Calculated properties

diamond-cubic germanium, arsenic–vacancy pair (E center), at the measured lattice, charge 0, spin 1/2, about Cs symmetry, nucleus: Ge with 4 Ge at 2.44 to 2.47 Å, 4.19 Å from the atom with the most spin, mean of 2 alike / DFT-HSE06 (remark: probably depends on the cell's size; sensitive to the k-mesh; rough, as it's sensitive to the k-mesh; the isotropic part lacks core polarization) / ⁷³Ge A-tensor principal component with the smallest absolute value -4.05 MHz / ⁷³Ge principal hyperfine coupling constant of intermediate magnitude -4.31 MHz / largest-magnitude principal value of the ⁷³Ge hyperfine tensor -11.6 MHz
titanium disilicide (TiSi2) [Cmcm], hafnium on the titanium site, chemical-potential range limited by precipitation of the pure elements or by vacancies forming spontaneously, without other compounds as competing phases / DFT-r2SCAN (remark: not checked against measurements) / heat of solution of bulk hafnium at the Ti-rich limit -0.06 eV / heat of solution of bulk hafnium at the Si-rich limit -1.47 eV
dangling Si bond with mixed Si2O back-bonding and added S, near the interface of HfO2/SiO2 on Si(001), interface 4 (lower Si(001) face in contact with SiO2), 0.5 Å into the Si / TASK (remark: one site in one model; shallow levels aren't counted; a lower structure may be missing; its depth differs with its charge) / thermodynamically stable charge state across the entire band gap of Si -1 e
the reaction cyclo[CH(SiI2)CHCHCHCH]* → cyclo[CH(SiI)CHCHCHCH]* + I* on Si-terminated Mo5Si3(110) / harmonic transition-state theory on optB88-vdW//rev-vdW-DF2 (remark: the same calculation in rev-vdW-DF2 missed its lab check on barriers; a bond is so stretched that an adsorbate may be little more than its pieces; only an estimate, as no saddle converged) / log10(k_rev/s⁻¹) at 300 °C, per site at unit coverages 6.0